DFT results

When Zn2In2S5 in R3m is calculated with PBE, the formation energy is -0.60 eV/atom.

When eta′-Cu$_{6}$Sn$_{5}$ is calculated with r²SCAN0, the formation energy is 0.01 eV/atom. Measurements on it find a formation enthalpy of -77.4 kJ/mol, or -0.07293 eV/atom (η', 298 K).

When alpha-NaSbS$_{2}$ is calculated with BLYP, the formation energy is -0.72 eV/atom.

We ran PBE on W10O29 in P2/m and found that its formation energy is -2.17 eV/atom. Measurements on it find a formation enthalpy of -16200 kJ/mol for W20O58 (monoclinic).